Calculated properties

Calculations on a C atom (in C3H7Cl2Si; bonded to 3 H and C) of the adsorbed product of the step O-H* + Si(nPr)Cl3 → O-Si(nPr)Cl2* + HCl on surface-hydroxylated m-HfO2(-111) (2.3 OH_t and 2.3 OH_br per nm²) (coverage = 0.76/nm2) with r²SCAN ΔSCF on r²SCAN+rVV10 geometries (remark: its lab check passed, but had no case like this; the product may have lower forms) yield a core-level C 1s binding energy (from the vacuum level of the adsorbate-free surface, calibrated to one measured line) of 289.44 eV. Calculations on a C atom (bonded to 3 H and N; one of 2 alike) of intact adsorbed SiMe3(NMe2) on hydroxylated anatase TiO2 (001) facet with 4.7 singly coordinated OH groups per nm² (coverage = 0.78/nm2) with PBEsol ΔSCF on r²SCAN+rVV10 geometries (remark: its lab check passed, but had no case like this; the real surface's full reconstruction is left out; at best metastable, as a reacted form is lower) yield a core-level C 1s binding energy (from the vacuum level of the adsorbate-free surface, calibrated to one measured line) of 290.49 eV. With r²SCAN ΔSCF on r²SCAN+rVV10 geometries, we obtain for a C atom (in C2H6N; bonded to 3 H and N; C-N 1.47 Å) of the adsorbed product of the step SiMe3(NMe2) → SiMe3* + NMe2* on Ru(0001)-p(2×2)-O (θ = 1/4, hcp sites) (coverage = 0.99/nm2) (remark: its lab check passed, but had no case like this; the product may have lower forms) a core-level C 1s binding energy (from the Fermi level, calibrated to one measured line) of 285.15 eV. With r²SCAN ΔSCF on r²SCAN+rVV10 geometries, we obtain for a C atom (in a molecule with no bond to the surface; bonded to 3 H and C; one of 2 alike) of intact adsorbed 3-hexyne on α-cristobalite SiO2(101) surface with 4.9 single silanol groups per nm² (coverage = 0.61/nm2) (remark: its lab check passed, but had no case like this) a core-level C 1s binding energy (from the vacuum level of the adsorbate-free surface, calibrated to one measured line) of 290.14 eV. Calculations on a C atom (bonded to H and 2 C, and to Ir of the surface; one of 5 alike) of intact adsorbed aniline on bare (111)-oriented iridium surface (coverage = 0.98/nm2) with r²SCAN ΔSCF on r²SCAN+rVV10 geometries (remark: its lab check passed, but had no case like this) yield a core-level C 1s binding energy (from the Fermi level, calibrated to one measured line) of 284.39 eV. Calculations on a C atom (in C4H10AlO; bonded to 3 H and Al) of reacted AlMe2(OiPr) (split into C4H10AlO (on Mo and O) and CH3 (on Mo)) on Mo(110) slab with a p(2×1) array of O adatoms in threefold-coordinated hollows (½ monolayer) (coverage = 0.89/nm2) with PBEsol ΔSCF on r²SCAN+rVV10 geometries (remark: its lab check passed, but had no case like this; other products may be lower; the hole is probably overscreened in this small cell) yield a core-level C 1s binding energy (from the Fermi level, calibrated to one measured line) of 284.37 eV. Calculations on a C atom (bonded to 3 H and C; one of 3 alike) of intact adsorbed tBuCOOH on a-Al2O3 (7.2 OH/nm²) (coverage = 0.90/nm2) with HSE06 ΔSCF on r²SCAN+rVV10 geometries (remark: one small patch, and a learned potential made the glass; the surface is metastable, as it has a lower form) yield a core-level C 1s binding energy (from the vacuum level of the adsorbate-free surface, calibrated to one measured line) of 290.47 eV. Calculations on a C atom (bonded to O and W; C-O 1.14 Å, C-W 2.10 Å; one of 2 alike) of intact adsorbed W(CO)6 on bare Si(100), with buckled dimers (p(2×2)) (coverage 0.85 per nm²) with HSE06 ΔSCF on r²SCAN+rVV10 geometries (remark: its lab check passed, but had no case like this; at best metastable, as a reacted form is lower; less sure, as electrons probably drifted into a level that the hole pulls down) yield a core-level C 1s binding energy (from the vacuum level of the adsorbate-free surface, calibrated to one measured line) of 292.81 eV. With r²SCAN ΔSCF on r²SCAN+rVV10 geometries, we obtain for a C atom (in C5HF6O2, which has no bond to the surface; bonded to O and 2 C; one of 2 alike) of reacted hexafluoroacetylacetone (enol) (split into C5HF6O2 (with no bond to the surface) and H (on N)) on amorphous Si3N4 slab terminated by NH2 (4.3 nm⁻²) and NH (4.3 nm⁻²) (coverage = 0.86/nm2) (remark: its lab check passed, but had no case like this; one small patch, and a learned potential made the glass; the surface is metastable, as it has a lower form; other products may be lower; less sure, as electrons probably drifted into a level that the hole pulls down) a core-level C 1s binding energy (from the vacuum level of the adsorbate-free surface, calibrated to one measured line) of 291.19 eV. Calculations on a C atom (in C2H5S; bonded to 3 H and C) of reacted EtSH (split into C2H5S (on Rh) and H (on Rh)) on bare (111)-oriented rhodium surface (coverage = 1.01/nm2) with r²SCAN ΔSCF on r²SCAN+rVV10 geometries (remark: its lab check passed, but had no case like this; other products may be lower) yield a core-level C 1s binding energy (from the Fermi level, calibrated to one measured line) of 284.90 eV. Calculations on a C atom (bonded to 3 H and N; one of 2 alike) of gaseous 1-dimethylamino-2-propanol (Hdmap) (free molecule) with r²SCAN ΔSCF on r²SCAN+rVV10 geometries yield a core-level C 1s binding energy (from the vacuum level, calibrated to one measured line) of 291.44 eV, a core-level C 1s binding-energy shift (relative to C bonded to 4 H in gaseous CH4) of 0.60 eV, an initial-state part of the C 1s shift (relative to C bonded to 4 H in gaseous CH4) of 1.23 eV and a final-state (screening) part of the C 1s shift (relative to C bonded to 4 H in gaseous CH4) of -0.63 eV. Calculations on a C atom (bonded to 2 H and 2 C; one of 2 alike) of intact adsorbed BuSH on bare TiN(100) (coverage 0.86 per nm²) with PBEsol ΔSCF on r²SCAN+rVV10 geometries (remark: its lab check passed, but had no case like this; the hole is probably overscreened in this small cell) yield a core-level C 1s binding energy (from the Fermi level, calibrated to one measured line) of 286.38 eV.